Relaxed structures from a DFT study of an ordered monolayer of the carboxylic acid C13H23F3O2 (R-COOH → RCOO* + H*, R = 12,12,12-trifluorododecyl, H* on a surface anion) on bare AlN(10-10)

They can include metastable forms, forms that only their symmetry keeps from distorting, and reference structures, such as a clean host or a free molecule. Many lattices were held, and may come from another functional. Learned potentials proposed many of the starting structures, and made any amorphous part.

A slab (24 Al, 26 C, 6 F, 46 H, 24 N and 4 O atoms), relaxed in rev-vdW-DF2 with the first 24 atoms held:
130
Lattice="8.2133 4.3864 0 -2.3426 4.3864 0 0 0 48" pbc="T T F"
N 0.482 2.393 1
N 3.22 3.856 1
N 5.958 5.318 1
Al 1.306 0.851 1.201
Al 4.044 2.313 1.201
Al 6.782 3.775 1.201
Al -1.162 2.178 1.763
Al 1.576 3.64 1.763
N -2.057 3.853 1.84
Al 4.313 5.102 1.763
N 0.681 5.315 1.84
N 3.419 6.777 1.84
N -0.898 1.683 3.64
N 1.839 3.146 3.64
N 4.577 4.608 3.64
Al -0.01 0.019 3.68
Al 2.728 1.481 3.68
Al 5.466 2.944 3.68
Al 0.197 2.927 4.512
Al 2.935 4.389 4.512
N -0.699 4.605 4.535
Al 5.672 5.851 4.512
N 2.039 6.067 4.535
N 4.776 7.529 4.535
Al 4.099 2.206 6.337
N 0.46 2.411 6.329
Al 6.845 3.671 6.347
N 3.213 3.883 6.327
N 5.942 5.345 6.348
Al 1.362 0.736 6.35
Al 1.556 3.662 7.212
Al 4.296 5.124 7.235
N 0.681 5.346 7.225
N 3.403 6.803 7.247
Al -1.172 2.21 7.262
N 6.131 8.267 7.251
Al 2.679 1.435 9.044
Al 5.465 2.949 9.025
N 1.844 3.132 8.993
Al 0.06 0.05 9.086
N -0.896 1.69 9.091
N 4.56 4.603 9.079
Al 0.193 3.009 9.919
Al 2.889 4.364 9.891
N -0.675 4.594 9.902
Al 5.663 5.877 9.928
N 2.051 6.044 9.895
N 4.776 7.54 9.881
H 1.956 6.334 10.879
H 4.587 7.794 10.865
O 2.854 3.64 11.603
O 0.811 2.666 11.673
O 5.903 5.465 11.668
C 1.975 2.864 12.148
O 3.953 6.306 12.456
C 5.077 5.814 12.643
H 0.385 5.515 13.036
C 2.386 2.123 13.398
H 4.371 2.938 13.557
H -0.843 2.482 13.686
H 1.479 1.922 13.992
H 6.193 4.645 14.02
C 5.64 5.599 14.02
C 3.483 2.825 14.199
H 3.139 3.848 14.444
C 6.587 6.726 14.452
H 6.028 7.68 14.519
H 4.805 5.526 14.733
H 1.942 5.491 15.257
C 3.905 2.118 15.493
H 3.499 7.444 15.507
H -0.435 1.045 15.692
H 0.707 3.317 15.686
C -1.006 1.989 15.801
H 3.035 1.976 16.163
C 4.993 2.93 16.205
C -0.094 3.051 16.403
H 4.603 3.951 16.387
H 6.399 6.147 16.524
H -0.666 3.985 16.577
H 3.646 5.774 17.368
H 5.038 7.891 17.413
H 1.048 1.61 17.532
C 3.188 6.77 17.528
H 2.313 3.78 17.628
C 0.525 2.57 17.713
C 4.223 7.719 18.143
H 2.357 6.613 18.242
C 1.501 3.554 18.345
H 6.092 4.323 18.297
H -0.284 2.335 18.433
H 0.988 4.517 18.534
H 5.333 6.273 19.316
H -1.586 4.062 19.36
H 2.592 2.056 19.459
C 4.824 7.245 19.467
C 2.1 3.031 19.648
H 3.926 4.193 19.585
C 5.809 8.245 20.078
H 7.636 4.828 20.23
H 4.01 7.049 20.191
C 3.099 3.987 20.292
H 1.282 2.817 20.366
H 2.604 4.962 20.472
H -1.285 2.428 21.263
H 4.191 2.506 21.435
H 0 4.574 21.407
C 6.393 7.774 21.411
C 3.655 3.458 21.611
H 5.497 4.601 21.71
C -0.876 4.402 22.059
H 5.567 7.554 22.112
H 0.948 0.987 22.151
H 2.814 3.213 22.283
C 4.583 4.448 22.313
H 4.082 5.43 22.38
H 0.137 2.987 23.384
C -0.417 3.938 23.444
F 1.642 5.162 23.445
H 5.475 3.004 23.696
C 4.96 3.979 23.72
F 7.055 5.133 23.748
H -1.283 3.767 24.103
C 0.478 4.917 24.148
F 2.225 1.758 24.327
H 4.061 3.857 24.346
C 5.871 4.937 24.435
F 5.31 6.185 24.578
F 0.86 4.482 25.379
F 6.212 4.512 25.679

A slab (24 Al, 26 C, 6 F, 46 H, 24 N and 4 O atoms), relaxed in rev-vdW-DF2 with the first 24 atoms held:
130
Lattice="-7.8182 1.4622 0 -0.3952 -5.8486 0 0 0 48" pbc="T T F"
N -2.651 -4.917 1
N -7.731 -1.993 1
N -4.993 -0.531 1
Al -6.907 -3.536 1.201
Al -4.17 -2.074 1.201
Al -1.432 -0.612 1.201
Al -1.557 -3.671 1.763
N -5.19 -3.458 1.84
N -2.452 -1.996 1.84
Al -6.638 -0.746 1.763
Al -3.9 0.716 1.763
N -7.532 0.928 1.84
N -1.293 -4.165 3.64
N -6.374 -1.241 3.64
N -3.636 0.221 3.64
Al -0.405 -5.829 3.68
Al -5.485 -2.905 3.68
Al -2.747 -1.443 3.68
Al -2.936 -4.384 4.512
N -6.57 -4.168 4.535
Al -0.198 -2.921 4.512
N -3.832 -2.706 4.535
N -1.094 -1.244 4.535
Al -5.279 0.003 4.512
N -2.665 -4.895 6.328
Al -6.849 -3.644 6.342
Al -4.116 -2.181 6.342
N -7.737 -1.965 6.33
Al -1.37 -0.723 6.348
N -5.012 -0.507 6.345
Al -4.301 -5.114 7.24
Al -1.571 -3.639 7.217
N -2.482 -1.969 7.231
N -7.532 0.957 7.234
N -5.204 -3.433 7.257
Al -6.658 -0.722 7.253
N -1.278 -4.16 8.999
Al -5.491 -2.907 9.045
Al -0.047 -0.012 9.048
Al -2.692 -1.432 9.056
N -6.383 -1.253 9.098
N -3.631 0.227 9.066
Al -2.879 -4.396 9.912
N -6.558 -4.194 9.901
Al -0.283 -2.834 9.909
N -3.817 -2.739 9.899
N -1.102 -1.224 9.887
Al -5.273 -0.004 9.937
H -6.778 -3.946 10.878
H -3.937 -2.403 10.868
O -0.283 -3.617 11.618
O -4.788 -0.446 11.635
O -2.387 -4.463 11.696
C -1.242 -4.204 12.225
O -6.657 0.331 12.623
C -5.488 -0.068 12.694
H -2.849 -1.003 13.505
C -1.041 -4.654 13.641
H -6.71 -3.099 13.631
H -0.731 0.091 13.603
H -4.671 -4.891 14.05
C -4.737 -0.051 14.006
H -1.91 -4.296 14.224
H -4.059 -2.108 14.187
C -7.539 -2.801 14.296
C -3.643 -1.086 14.268
H -7.477 -1.704 14.405
H -5.489 -0.077 14.811
H -1.137 -1.772 15.503
H -7.116 1.261 15.492
C -7.387 -3.498 15.647
H -5.224 -3.469 15.641
C -3.093 -0.847 15.677
H -2.698 0.188 15.728
H -2.394 -2.843 16.151
C -2.015 -1.802 16.177
H -0.393 -4.653 16.319
C -6.05 -3.246 16.342
H -3.939 -0.873 16.393
H -5.952 -2.171 16.59
H -5.608 0.695 17.355
H -3.709 -4.155 17.577
C -5.872 -4.083 17.608
C -1.59 -1.444 17.603
H -7.451 -0.898 17.572
H -1.21 -0.404 17.611
H -0.91 -3.407 18.211
C -0.536 -2.364 18.211
C -4.517 -3.893 18.288
H -6.68 -3.839 18.325
H -2.487 -1.444 18.254
H -4.376 -2.821 18.531
H -4.112 0.056 19.326
H -2.197 -4.874 19.58
C -4.359 -4.72 19.563
C -0.146 -1.969 19.635
H -6.02 -1.452 19.611
H -7.578 0.532 19.629
H -5.168 -4.45 20.269
C -3.008 -4.534 20.253
H -7.307 -2.464 20.287
H -1.05 -1.955 20.274
C -6.917 -1.427 20.261
H -2.834 -3.453 20.424
H -2.706 -0.498 21.44
C -2.915 -5.265 21.591
H -4.578 -1.971 21.615
H -6.119 0.036 21.637
H -0.77 -5.561 21.728
C -6.508 -0.999 21.669
H -3.727 -4.899 22.248
C -1.574 -5.07 22.303
H -1.336 -3.994 22.336
C -5.454 -1.917 22.288
H -7.398 -0.969 22.324
H -5.857 -2.941 22.372
F -2.894 -2.534 23.472
H -4.565 -0.419 23.602
C -5.007 -1.427 23.668
H -1.354 -0.869 23.727
C -1.213 0.222 23.728
F -7.064 -4.445 23.91
H -2.441 -5.186 24.3
C -3.979 -2.316 24.308
H -5.857 -1.364 24.364
C -8.175 -3.895 24.512
F -4.459 -3.562 24.614
F -7.914 -2.55 24.638
F -3.476 -1.79 25.459
F -0.014 -0.02 25.772

A slab (24 Al, 26 C, 6 F, 46 H, 24 N and 4 O atoms), relaxed in rev-vdW-DF2 with the first 24 atoms held:
130
Lattice="8.2133 4.3864 0 -2.3426 4.3864 0 0 0 48" pbc="T T F"
N 0.482 2.393 1
N 3.22 3.856 1
N 5.958 5.318 1
Al 1.306 0.851 1.201
Al 4.044 2.313 1.201
Al 6.782 3.775 1.201
Al -1.162 2.178 1.763
Al 1.576 3.64 1.763
N -2.057 3.853 1.84
Al 4.313 5.102 1.763
N 0.681 5.315 1.84
N 3.419 6.777 1.84
N -0.898 1.683 3.64
N 1.839 3.146 3.64
N 4.577 4.608 3.64
Al -0.01 0.019 3.68
Al 2.728 1.481 3.68
Al 5.466 2.944 3.68
Al 0.197 2.927 4.512
Al 2.935 4.389 4.512
N -0.699 4.605 4.535
Al 5.672 5.851 4.512
N 2.039 6.067 4.535
N 4.776 7.529 4.535
Al 1.366 0.744 6.344
Al 4.101 2.203 6.345
N 0.462 2.417 6.348
Al 6.836 3.668 6.336
N 3.204 3.881 6.333
N 5.95 5.345 6.329
Al 1.565 3.673 7.243
N -2.069 3.873 7.248
Al 4.301 5.135 7.234
N 0.654 5.342 7.239
Al 7.03 6.575 7.249
N 3.412 6.814 7.219
Al 5.409 2.915 9.031
Al 8.194 4.395 9.022
N 4.594 4.627 9.024
Al 2.799 1.515 9.061
N 1.844 3.154 9.066
N 7.301 6.053 9.098
Al 0.205 2.94 9.906
Al 2.917 4.486 9.893
N -0.691 4.607 9.88
N 2.051 6.07 9.892
N 4.764 7.5 9.876
Al 5.651 5.844 10.022
H -0.848 4.922 10.849
H 4.621 7.837 10.839
O 5.502 4.81 11.629
O 0.539 2.591 11.7
O 3.384 4.036 11.661
O 6.524 7.069 11.864
C 4.586 4.024 12.079
C -0.559 2.713 12.399
H 3.287 6.691 12.481
H 3.089 2.06 13.136
C 5.029 3.001 13.098
C 3.94 2.207 13.825
H 5.739 3.482 13.794
C -0.462 2.969 13.881
H -0.742 4.034 14.009
H 2 5.587 14.04
H 5.904 6.271 13.992
H 0.578 2.869 14.221
C 6.764 6.473 14.654
H 2.931 3.784 14.935
H 7.232 5.492 14.865
C 3.461 2.834 15.14
H 1.712 1.565 15.306
H 5.819 8.089 15.717
H 4.339 3.104 15.762
C 2.556 1.893 15.943
H 4.352 6.055 15.85
C 6.242 7.091 15.946
H 0.778 5.356 16.179
C 5.163 6.226 16.588
H -1.148 2.883 16.664
H 5.578 5.223 16.811
H 1.453 3.427 17.005
C 1.998 2.49 17.237
H 0.234 1.237 17.317
H 4.149 7.82 17.636
H 2.678 5.778 17.746
H 2.834 2.786 17.9
C 4.571 6.821 17.86
C 1.062 1.537 17.987
H -0.736 4.988 18.222
C 3.492 5.939 18.48
H 5.377 6.994 18.599
H 3.917 4.935 18.681
H -0.028 3.079 19.049
C 0.482 2.122 19.277
H 6.877 5.331 19.298
H 4.792 3.104 19.57
H 1.066 5.376 19.748
C 2.917 6.506 19.772
C -0.501 1.186 19.984
H 1.307 2.38 19.969
H 0.001 0.221 20.195
C 1.903 5.583 20.442
H 3.744 6.708 20.482
H 2.386 4.605 20.638
H 6.654 7.111 21.087
H 5.302 5.007 21.325
C 7.152 6.142 21.289
H 3.162 2.699 21.565
C 1.376 6.149 21.757
H -0.227 1.983 21.98
H -0.446 4.985 21.954
C 6.168 5.198 21.985
H 6.659 4.223 22.15
H 2.231 6.43 22.395
C 0.487 5.169 22.519
H 1.005 4.196 22.596
H 5.14 6.705 23.195
C 5.688 5.758 23.327
F 3.615 4.554 23.375
H 1.988 2.262 23.896
C 0.157 5.673 23.925
H 6.541 5.966 23.99
F -1.944 4.541 24.052
C 4.774 4.829 24.078
F 5.355 3.611 24.336
H 1.078 5.805 24.517
C -0.732 4.732 24.689
F -0.176 3.48 24.819
F 4.382 5.342 25.275
F 1.327 0.786 25.941

A slab (16 Al, 13 C, 3 F, 23 H, 16 N and 2 O atoms), relaxed in rev-vdW-DF2 with the first 16 atoms held:
73
Lattice="-5.0804 2.9243 0 -0.3952 -5.8486 0 0 0 48" pbc="T T F"
N -4.994 -0.531 1
N -2.256 0.931 1
Al -4.17 -2.074 1.201
Al -1.432 -0.612 1.201
Al -1.557 -3.671 1.763
N -2.452 -1.996 1.84
Al -3.9 0.716 1.763
N -4.794 2.39 1.84
N -1.293 -4.165 3.64
N -3.636 0.221 3.64
Al -0.405 -5.829 3.68
Al -2.747 -1.443 3.68
Al -2.936 -4.384 4.512
Al -0.198 -2.921 4.512
N -3.832 -2.706 4.535
N -1.094 -1.244 4.535
Al -4.107 -2.186 6.348
Al -1.376 -0.719 6.343
N -5.01 -0.512 6.336
N -2.268 0.959 6.331
N -2.451 -1.975 7.235
Al -3.917 0.75 7.214
N -4.822 2.425 7.243
Al -1.572 -3.655 7.25
Al -2.781 -1.484 9.044
N -3.626 0.216 8.998
N -1.305 -4.172 9.112
Al -5.432 -2.89 9.072
Al -3.02 -4.315 9.901
N -3.828 -2.697 9.919
N -1.082 -1.27 9.88
Al -5.245 0.013 9.877
H -1.213 -0.964 10.854
O -2.607 0.683 11.62
O -4.721 -0.121 11.65
C -3.523 -0.075 12.103
H -4.436 -2.605 12.646
H -2.219 -1.474 12.997
C -3.176 -0.981 13.255
C -4.259 -2.013 13.563
H -5.209 -1.491 13.78
H -2.947 -0.346 14.133
H -4.869 1.32 14.229
H -2.98 -3.502 14.48
C -3.893 -2.926 14.731
C -4.629 1.962 15.099
H -0.469 -0.375 15.296
H -3.633 -2.315 15.619
H -0.591 -3.45 15.807
H -3.393 0.515 16.14
C -4.323 1.09 16.317
C -0.373 -2.799 16.676
H -1.302 -2.222 16.859
H -4.106 1.742 17.186
H -0.98 0.532 17.387
H -4.208 -1.303 17.724
C -5.148 -0.742 17.897
C -1.187 -4.647 18.249
H -2.127 -4.085 18.41
H -4.95 -0.088 18.769
H -1.844 -1.274 19.089
H -5.041 -3.152 19.32
C -0.877 -5.48 19.491
C -1.628 -0.556 19.901
H -2.544 0.041 20.052
H -0.642 -4.803 20.333
F -2.8 -3.132 20.732
H -0.421 -1.969 21.06
C -1.303 -1.318 21.189
C -2.432 -2.19 21.669
F -3.566 -1.471 21.951
H -1.072 -0.616 22.008
F -2.109 -2.881 22.801

A slab (16 Al, 13 C, 3 F, 23 H, 16 N and 2 O atoms), relaxed in rev-vdW-DF2 with the first 16 atoms held:
73
Lattice="5.4756 2.9243 0 -2.3426 4.3864 0 0 0 48" pbc="T T F"
N 0.482 2.393 1
N 3.22 3.856 1
Al 1.306 0.851 1.201
Al 4.044 2.313 1.201
Al -1.162 2.178 1.763
Al 1.576 3.64 1.763
N -2.057 3.853 1.84
N 0.681 5.315 1.84
N -0.898 1.683 3.64
N 1.839 3.146 3.64
Al -0.01 0.019 3.68
Al 2.728 1.481 3.68
Al 0.197 2.927 4.512
Al 2.935 4.389 4.512
N -0.699 4.605 4.535
N 2.039 6.067 4.535
Al 4.105 2.21 6.343
N 0.459 2.411 6.337
N 3.216 3.887 6.331
Al 1.362 0.735 6.35
Al 1.562 3.667 7.206
N 0.678 5.345 7.223
Al 4.297 5.129 7.258
N 3.392 6.803 7.257
Al 2.685 1.442 9.035
N 1.846 3.139 8.993
Al 0.054 0.037 9.084
N 4.572 4.604 9.118
Al 0.187 3.027 9.888
Al 2.895 4.372 9.886
N -0.683 4.607 9.899
N 2.047 6.046 9.906
H 1.894 6.346 10.879
O 0.79 2.718 11.638
O 2.843 3.679 11.633
C 1.954 2.871 12.118
H -1.086 4.679 12.724
H 1.015 6.04 13.132
C 2.34 2.048 13.32
C 1.352 0.925 13.626
H 0.352 1.36 13.806
H 2.455 2.739 14.178
H 3.769 5.63 14.292
H 0.417 4.009 14.639
C -0.572 4.47 14.829
C -1.586 3.377 15.167
H 2.897 6.768 15.333
H -0.436 5.123 15.715
H 3.039 3.763 15.94
H -0.236 2.049 16.223
C -1.205 2.557 16.399
C 3.216 4.447 16.793
H 2.251 4.961 16.974
H -1.035 3.243 17.254
H 2.305 1.933 17.635
H 4.536 3.079 17.828
C 3.595 3.63 18.027
C 2.511 2.643 18.46
H 1.562 3.191 18.63
H 3.818 4.317 18.864
H -0.721 4.526 19.344
H 1.492 5.711 19.555
C 2.882 1.864 19.722
C -0.541 5.257 20.154
H 0.846 1.401 20.313
H 3.084 2.576 20.546
F 3.969 5.516 20.989
H 0.775 3.93 21.285
C -0.149 4.516 21.434
C -1.206 3.562 21.924
F 3.088 7.114 22.213
H 0.046 5.226 22.255
F -0.817 2.901 23.053

A slab (16 Al, 13 C, 3 F, 23 H, 16 N and 2 O atoms), relaxed in rev-vdW-DF2 with the first 16 atoms held:
73
Lattice="-5.0804 2.9243 0 -0.3952 -5.8486 0 0 0 48" pbc="T T F"
N -4.994 -0.531 1
N -2.256 0.931 1
Al -4.17 -2.074 1.201
Al -1.432 -0.612 1.201
Al -1.557 -3.671 1.763
N -2.452 -1.996 1.84
Al -3.9 0.716 1.763
N -4.794 2.39 1.84
N -1.293 -4.165 3.64
N -3.636 0.221 3.64
Al -0.405 -5.829 3.68
Al -2.747 -1.443 3.68
Al -2.936 -4.384 4.512
Al -0.198 -2.921 4.512
N -3.832 -2.706 4.535
N -1.094 -1.244 4.535
Al -4.113 -2.178 6.342
Al -1.373 -0.727 6.35
N -5.012 -0.504 6.333
N -2.262 0.953 6.335
N -2.472 -1.986 7.234
Al -3.917 0.749 7.215
N -4.806 2.433 7.243
Al -1.566 -3.652 7.251
Al -2.702 -1.443 9.042
N -3.638 0.209 8.999
N -1.281 -4.159 9.113
Al -0.046 -0.014 9.071
Al -0.22 -2.797 9.88
N -3.809 -2.749 9.892
N -1.114 -1.229 9.907
Al -2.555 1.417 9.905
H -3.994 -2.453 10.86
O -4.637 -0.312 11.593
O -2.705 0.869 11.692
C -3.506 -0.036 12.125
H -4.403 -2.531 12.912
H -2.143 -1.382 12.953
C -3.068 -0.874 13.299
C -4.125 -1.877 13.758
H -5.052 -1.334 14.019
H -2.746 -0.199 14.113
H -4.666 1.481 14.452
H -2.784 -3.321 14.66
C -3.698 -2.756 14.931
C -4.417 2.119 15.324
H -0.258 -0.227 15.538
H -3.428 -2.128 15.802
H -0.388 -3.282 16.027
H -3.174 0.649 16.325
C -4.092 1.237 16.528
C -5.233 0.288 16.896
H -1.071 -2.045 17.085
H -3.85 1.878 17.399
H -1.188 -5.143 17.598
H -4.008 -1.162 17.939
C -4.939 -0.587 18.113
C -0.995 -4.474 18.459
H -1.927 -3.897 18.613
H -4.731 0.061 18.988
H -1.684 -1.092 19.3
H -4.876 -2.991 19.543
C -0.705 -5.308 19.705
C -1.47 -0.369 20.109
H -2.382 0.238 20.244
H -0.468 -4.632 20.547
F -2.655 -2.938 20.931
H -0.285 -1.776 21.294
C -1.167 -1.123 21.407
C -2.305 -1.991 21.87
F -3.444 -1.271 22.128
H -0.949 -0.417 22.226
F -2.005 -2.677 23.012

A slab (40 Al, 26 C, 6 F, 46 H, 40 N and 4 O atoms), relaxed in rev-vdW-DF2 with the first 40 atoms held:
162
Lattice="-13.2937 -1.4621 0 -0.3952 -5.8486 0 0 0 48" pbc="T T F"
N -5.389 -6.379 1
N -13.207 -4.917 1
N -2.651 -4.917 1
N -10.469 -3.455 1
N -7.731 -1.993 1
Al -12.383 -6.46 1.201
Al -9.645 -4.998 1.201
Al -6.907 -3.536 1.201
Al -4.17 -2.074 1.201
Al -1.432 -0.612 1.201
N -10.665 -6.383 1.84
Al -4.295 -5.133 1.763
N -7.927 -4.92 1.84
Al -12.113 -3.671 1.763
Al -1.557 -3.671 1.763
N -5.19 -3.458 1.84
Al -9.376 -2.209 1.763
N -13.008 -1.996 1.84
N -2.452 -1.996 1.84
Al -6.638 -0.747 1.763
N -4.031 -5.627 3.64
N -11.849 -4.165 3.64
N -1.293 -4.165 3.64
N -9.112 -2.703 3.64
N -6.374 -1.241 3.64
Al -10.961 -5.829 3.68
Al -0.405 -5.829 3.68
Al -8.223 -4.367 3.68
Al -5.485 -2.905 3.68
Al -2.747 -1.443 3.68
N -12.045 -7.092 4.535
Al -5.674 -5.846 4.512
N -9.308 -5.63 4.535
Al -2.936 -4.384 4.512
N -6.57 -4.168 4.535
Al -10.754 -2.921 4.512
Al -0.198 -2.921 4.512
N -3.832 -2.706 4.535
Al -8.017 -1.459 4.512
N -1.094 -1.244 4.535
N -5.402 -6.361 6.326
Al -9.586 -5.108 6.345
N -13.21 -4.9 6.327
N -2.668 -4.889 6.349
N -10.476 -3.425 6.331
N -7.753 -1.973 6.336
Al -1.374 -0.715 6.344
Al -12.31 -6.579 6.351
Al -6.852 -3.646 6.354
Al -4.112 -2.19 6.351
Al -7.053 -6.567 7.223
N -10.663 -6.362 7.244
Al -4.339 -5.107 7.224
N -7.96 -4.891 7.242
Al -12.117 -3.64 7.212
Al -1.557 -3.635 7.21
N -5.202 -3.433 7.228
N -13.032 -1.97 7.24
N -2.452 -1.962 7.245
Al -9.383 -2.195 7.264
N -11.83 -4.169 8.999
N -6.368 -1.245 9.001
Al -13.632 -7.29 9.063
Al -10.979 -5.872 9.059
N -4.045 -5.652 9.082
Al -8.166 -4.367 9.078
N -1.271 -4.172 9.07
Al -5.488 -2.93 9.092
N -9.121 -2.717 9.128
Al -2.788 -1.472 9.067
Al -3.017 -4.251 9.652
N -12.046 -7.078 9.917
Al -5.763 -5.783 9.905
N -9.285 -5.676 9.911
Al -13.442 -4.377 9.875
N -6.564 -4.165 9.894
Al -10.836 -2.847 9.903
N -3.83 -2.709 9.891
Al -7.956 -1.481 9.922
N -1.083 -1.266 9.892
H -9.425 -5.362 10.882
H -1.214 -1.005 10.882
O -5.364 -0.646 11.646
O -12.992 -4.502 11.657
O -10.905 -3.597 11.655
O -7.393 -1.66 11.688
C -11.865 -4.238 12.214
C -6.225 -1.426 12.178
H -5.155 -3.87 12.317
H -11.031 -6.656 12.651
H -3.856 -2.756 12.755
C -4.774 -3.235 13.136
H -3.708 -5.804 13.301
H -9.696 -5.687 13.312
C -5.83 -2.149 13.436
C -10.731 -6.024 13.509
C -11.656 -4.792 13.588
H -2.456 -4.682 13.878
H -9.321 -2.664 13.921
H -6.725 -2.616 13.866
H -12.636 -5.082 13.993
C -3.416 -5.163 14.156
H -11.208 -4.026 14.239
H -5.42 -1.418 14.156
C -4.488 -4.088 14.37
H -2.001 -1.938 14.452
H -5.425 -4.583 14.691
C -10.782 -6.846 14.796
C -9.289 -2.056 14.846
H -8.312 -1.537 14.827
H -11.383 -1.475 14.881
H -0.783 -0.825 15.1
H -8.26 -4.59 15.152
H -4.183 -3.437 15.216
C -1.775 -1.275 15.311
C -3.226 -6.021 15.409
H -10.689 -6.177 15.673
H -3.803 -0.637 15.672
H -0.829 -3.898 15.761
C -8.229 -4.003 16.093
H -10.33 -3.473 16.121
H -7.252 -3.481 16.087
C -9.349 -2.962 16.075
H -2.977 -5.361 16.263
H -7.143 -6.55 16.352
H -12.943 -4.229 16.449
C -0.651 -3.208 16.609
C -1.706 -2.101 16.599
H -2.7 -2.55 16.79
H -9.296 -2.347 16.993
H -12.554 -1.4 17.196
C -7.11 -5.952 17.284
H -9.233 -5.507 17.293
H -6.153 -5.398 17.254
C -8.272 -4.957 17.286
H -5.494 -2.574 17.548
H -1.52 -1.42 17.454
H -11.862 -6.036 17.905
C -0.658 -3.999 17.918
C -12.849 -6.517 18.018
H -1.642 -4.486 18.044
H -8.26 -4.371 18.226
C -5.521 -2.003 18.494
H -7.656 -1.626 18.502
H -4.582 -1.424 18.546
C -6.715 -1.046 18.487
F -4.166 -4.599 18.632
F -11.467 -3.403 18.585
H -0.559 -3.296 18.766
H -7.104 -6.301 19.422
C -12.516 -1.395 19.365
F -10.176 -1.881 19.508
H -0.188 -0.452 19.488
H -6.479 -3.628 19.591
C -11.436 -2.426 19.552
C -5.592 -2.978 19.672
C -4.391 -3.877 19.784
F -3.238 -3.183 20.034
H -12.814 -6.526 20.197
H -5.669 -2.433 20.628
F -4.525 -4.797 20.789
F -11.541 -3.072 20.753

A slab (40 Al, 26 C, 6 F, 46 H, 40 N and 4 O atoms), relaxed in rev-vdW-DF2 with the first 40 atoms held:
162
Lattice="-13.2937 -1.4621 0 -0.3952 -5.8486 0 0 0 48" pbc="T T F"
N -5.389 -6.379 1
N -13.207 -4.917 1
N -2.651 -4.917 1
N -10.469 -3.455 1
N -7.731 -1.993 1
Al -12.383 -6.46 1.201
Al -9.645 -4.998 1.201
Al -6.907 -3.536 1.201
Al -4.17 -2.074 1.201
Al -1.432 -0.612 1.201
N -10.665 -6.383 1.84
Al -4.295 -5.133 1.763
N -7.927 -4.92 1.84
Al -12.113 -3.671 1.763
Al -1.557 -3.671 1.763
N -5.19 -3.458 1.84
Al -9.376 -2.209 1.763
N -13.008 -1.996 1.84
N -2.452 -1.996 1.84
Al -6.638 -0.747 1.763
N -4.031 -5.627 3.64
N -11.849 -4.165 3.64
N -1.293 -4.165 3.64
N -9.112 -2.703 3.64
N -6.374 -1.241 3.64
Al -10.961 -5.829 3.68
Al -0.405 -5.829 3.68
Al -8.223 -4.367 3.68
Al -5.485 -2.905 3.68
Al -2.747 -1.443 3.68
N -12.045 -7.092 4.535
Al -5.674 -5.846 4.512
N -9.308 -5.63 4.535
Al -2.936 -4.384 4.512
N -6.57 -4.168 4.535
Al -10.754 -2.921 4.512
Al -0.198 -2.921 4.512
N -3.832 -2.706 4.535
Al -8.017 -1.459 4.512
N -1.094 -1.244 4.535
Al -12.324 -6.565 6.342
N -5.403 -6.37 6.325
Al -9.587 -5.112 6.348
N -13.218 -4.887 6.325
Al -6.853 -3.642 6.341
N -10.473 -3.431 6.334
N -7.75 -1.969 6.33
N -2.66 -4.886 6.354
Al -4.104 -2.198 6.355
Al -1.372 -0.722 6.358
Al -7.056 -6.565 7.21
N -10.682 -6.37 7.232
Al -4.316 -5.133 7.222
N -7.939 -4.88 7.244
Al -12.129 -3.633 7.213
Al -1.555 -3.62 7.237
N -5.21 -3.458 7.234
Al -9.383 -2.187 7.249
N -13.015 -1.953 7.24
N -2.469 -1.96 7.255
Al -10.909 -5.822 9.039
N -11.845 -4.173 8.994
Al -5.446 -2.905 9.038
N -6.377 -1.259 8.994
N -4.047 -5.659 9.078
Al -8.268 -4.4 9.072
N -1.252 -4.153 9.091
N -9.098 -2.695 9.109
Al -2.712 -1.479 9.145
Al -0.045 -0.019 9.071
Al -2.986 -4.287 9.704
N -12.022 -7.118 9.877
Al -5.711 -5.878 9.882
N -9.32 -5.623 9.914
N -6.557 -4.199 9.888
Al -10.777 -2.945 9.883
Al -0.195 -2.804 9.91
N -3.84 -2.736 9.908
Al -8.032 -1.346 9.894
N -1.083 -1.232 9.934
H -12.212 -6.844 10.851
H -6.733 -3.916 10.862
O -12.789 -4.788 11.609
O -7.353 -1.793 11.614
O -5.852 -6.402 11.652
O -10.957 -3.46 11.65
C -11.651 -4.447 12.091
C -6.226 -1.463 12.132
H -3.873 -2.583 12.383
H -10.357 -5.957 12.54
C -11.022 -5.304 13.149
H -1.567 -1.549 13.07
H -6.323 -3.155 13.377
C -4.245 -2.423 13.412
C -5.768 -2.204 13.357
H -8.227 -5.145 13.483
H -4.072 -6.185 13.551
H -11.787 -5.95 13.605
H -10.034 -3.504 13.821
H -4.058 -3.358 13.972
H -12.504 -2.231 14.139
C -1.96 -1.536 14.105
C -3.47 -1.287 14.078
C -10.176 -4.538 14.178
H -6.111 -1.63 14.241
C -8.792 -5.136 14.437
H -1.731 -5.343 14.491
H -1.767 -2.545 14.525
H -8.88 -6.193 14.756
H -6.042 -4.831 14.787
C -1.211 -0.498 14.944
H -10.733 -4.469 15.127
C -13.015 -2.257 15.121
H -3.838 -1.155 15.116
H -8.016 -3.266 15.168
C -8.03 -4.328 15.486
H -12.9 -3.297 15.491
H -10.273 -1.649 15.497
H -12.773 -6.115 15.706
C -6.596 -4.786 15.745
H -3.883 -4.253 15.941
H -1.682 -0.44 15.946
C -12.725 -7.15 16.103
H -6.595 -5.819 16.144
H -5.934 -2.819 16.341
H -8.596 -4.341 16.439
C -10.88 -1.668 16.422
C -5.863 -3.86 16.716
H -10.845 -2.716 16.781
C -4.389 -4.205 16.924
H -1.722 -3.369 16.884
H -13.305 -7.133 17.045
H -8.158 -1.212 17.035
H -10.587 -5.577 17.12
H -4.301 -5.216 17.364
H -3.844 -2.172 17.419
C -10.635 -6.622 17.485
H -6.381 -3.86 17.694
H -12.821 -3.88 17.799
C -3.665 -3.191 17.812
C -2.16 -3.432 17.9
C -8.845 -1.241 17.901
H -8.901 -2.294 18.227
H -1.966 -4.463 18.254
H -11.283 -6.606 18.379
H -1.692 -1.407 18.516
F -5.98 -0.822 18.52
H -8.558 -5.186 18.742
C -13.229 -4.104 18.799
H -4.107 -3.205 18.826
C -1.451 -2.44 18.824
C -8.672 -6.242 19.042
H -12.971 -5.149 19.035
C -6.927 -0.864 19.518
F -11.12 -3.372 19.639
F -12.764 -1.907 19.643
C -12.483 -3.248 19.787
H -9.345 -6.263 19.915
H -1.828 -2.56 19.855
F -6.953 -2.159 19.966
F -6.841 -5.947 20.54
F -12.769 -3.566 21.08
